At the r2SCAN+U level, AgPuF6 [R-3] shows a Pu–F nearest-neighbor distance of 2.08 angstrom and an Ag–F nearest-neighbor distance of 2.35 angstrom.

At the r2SCAN level, Na3MnRh3S8 [R-3m] shows an abs(C_Q) for Mn of 14.2 MHz, a highest ν_NQR(Mn) of 4.26 MHz, a principal component of the electric field gradient at the rhodium site of -2.83 ×10²¹ V/m² and an EFG asymmetry (Rh) of 0.82.

At the r2SCAN shifted to the HSE06 gap level, Tl4Zn3F10 [I4/mmm] shows a direct-transition absorption onset at α = 1 × 10⁴ cm⁻¹ of 4.88 eV, a theoretical absorption onset relative to the band gap of 0.07 eV, a direct-transition absorption onset at α = 10 × 10⁴ cm⁻¹ of 5.03 eV, a 589 nm absorption coefficient due to k-conserving transitions of 0.00 per μm and an ideal solar conversion efficiency of a 0.5 micron thick PV cell without phonon-assisted absorption of 0.0 %.

According to HSE06, Ca5SeS4 [C2/m] has a theoretical smallest direct gap of 3.70 eV and a theoretical band gap with SOC of 3.18 eV.

At the r2SCAN level, Sc3PdZn3Ge2 [P-62m] shows a mean atomic volume of 17 A^3/atom.

At the HSE06 level, BaMnCoAs2 [I-4m2] shows a theoretical band gap of 0.3 eV.

According to r2SCAN, KBeAs [Pnma] has a mean Bader charge on potassium atoms of 0.79 e, a mean Bader charge on beryllium atoms of 1.56 e and a mean Bader charge on arsenic atoms of -2.35 e.

At the GW (G0W0@r2SCAN) level, Cs2Li3GaO4 [Ibam] shows a theoretical smallest direct gap of 6.63 eV, a quasiparticle renormalization factor Z at the VBM of 0.78, a QP weight at the CBM of 0.84, a theoretical band gap with SOC of 6.62 eV and a theoretical minimum direct band gap with spin-orbit coupling of 6.62 eV.

According to r2SCAN, ErNiGe2 [Immm] has a principal component of the electric field gradient at the nickel site of 2.30 ×10²¹ V/m², an EFG asymmetry (Ni) of 0.86, an abs(C_Q) for Ni of 9.01 MHz and a highest ν_NQR(Ni) of 5.02 MHz.

According to r2SCAN+U, YMnO3 [P2_1/m] has a 4d orbital population per Y atom (occupied states) of 1.2, an yttrium 4d band centre (filled states only, valence band top at zero) of -2.79 eV, a 3d orbital population per Mn atom (occupied states) of 4.9, a manganese 3d band centre (filled states only, valence band top at zero) of -2.92 eV, a 2p orbital population per O atom (occupied states) of 5.0 and an oxygen 2p band centre (filled states only, valence band top at zero) of -2.33 eV.

According to r2SCAN, Ti3V2Zn [P4/mmm] has a real part of the relative permittivity at 633 nm of 4.3 and an imaginary dielectric function ε_2(633 nm) of 20.

According to r2SCAN, Ca2NiIn8 [P4/mmm] has a rigidity modulus of 27.5 GPa, a Young's modulus (Y) of 70.1 GPa, a transverse contraction ratio of 0.27, a theoretical density of 6.73 g/cc, a bulk modulus of 51.8 GPa and an elastic anisotropy (universal index) of 0.02.

At the HSE06 level, BaTa2F12 [P1] shows a theoretical smallest direct gap of 7.96 eV, a theoretical band gap with SOC of 7.86 eV and a theoretical minimum direct band gap with spin-orbit coupling of 7.86 eV.

According to r2SCAN, V3Cr4Mn [P4/mmm] has a 3d orbital population per V atom (occupied states) of 3.9, a barycentre of the filled part of the V 3d band referenced to the Fermi energy of -1.56 eV, a 3d orbital population per Cr atom (occupied states) of 5.2, a barycentre of the filled part of the Cr 3d band referenced to the Fermi energy of -1.84 eV, a 3d orbital population per Mn atom (occupied states) of 5.6 and a barycentre of the filled part of the Mn 3d band referenced to the Fermi energy of -3.04 eV.

At the r2SCAN level, HfTaPt4 [C2/m] shows a CIE L* of 72, a CIELAB a* (+ red, − green) of 0.00, a CIE b* of -4 and a C* value in CIELAB color space of 4.

According to r2SCAN, Sr2Pt2Ga3Sn [Cm] has a mean atomic volume of 22 A^3/atom.

According to r2SCAN, W3MnIr4 [I4/mmm] has a W 5d PDOS at E_F (states/eV/W atom) of 0.60, a Mn 3d PDOS at E_F (states/eV/Mn atom) of 0.49 and an Ir 5d PDOS at E_F (states/eV/Ir atom) of 0.32.

At the r2SCAN level, HfTa4Ru5 [P4/mmm] shows a mean atomic volume of 16 A^3/atom.

According to r2SCAN, ZrRuRhIn [F-43m] has a reflectance dip wavelength of 520 nm and a minimum reflectance of the dip of 41 %.

According to r2SCAN+rVV10, Sr8AuP5 [I-4] has a C16 of -3.8 GPa.

According to r2SCAN, Heusler ErPd2Sn (remark: metallic, and in good metals electrons carry most of the heat) has a bulk/shear modulus ratio of 4.28, a longitudinal speed of sound of 3.84 km s⁻¹, a shear wave velocity of 1.62 km s⁻¹, a Debye-averaged speed of sound of 1.83 km s⁻¹, a Debye temperature θ_D of 205 K and a theoretical minimum κ_L of 0.56 W m-1 K-1.

According to r2SCAN + spin-orbit coupling, Bi2Te3 [Pnma] has a VB spin splitting of 0.00 meV, a valence-band spin-splitting coefficient α of 0.00 eV Å, a spin splitting of the conduction band of 0.00 meV and a SOC-induced spin-splitting parameter α (conduction band) of 0.00 eV Å.

At the r2SCAN+rVV10 shifted to the HSE06 gap level, Tl2CdSnBr6 [R3] shows a n_∞ of 2.21, a high-frequency relative permittivity of 4.86, a RI at 589 nm of 2.36, a zero-frequency electronic birefringence Δn(0) of 0.059, a birefringence at a wavelength of 589 nm of 0.072 and a direct-transition absorption onset at α = 1 × 10⁴ cm⁻¹ of 2.95 eV.

At the HSE06 level, CaAs2O6 [C2/c] shows a theoretical band gap of 4.9 eV.